Computed values

compound & symmetry & system & functional & remark & critical defect concentration for a 10% drop in κ$_{L}$ at 300 K [cm⁻³] & critical defect concentration for a 50% drop in κ$_{L}$ at 300 K [cm⁻³] \\
\hline
ZnInGaO$_{4}$ & R3m, No. 160 & Ce substitutional on Zn, ordered approximant, +2 charged defect, excl. free-carrier scattering, directional avg. & HSE06 (partly with r²SCAN force constants) + T-matrix and Boltzmann transport & the same calculation in r2SCAN missed its lab check on dopants that give free carriers; the defect's scattering is probably a little low; the real, disordered material conducts heat much less well & 9.2e+18 & 2.1e+20 \\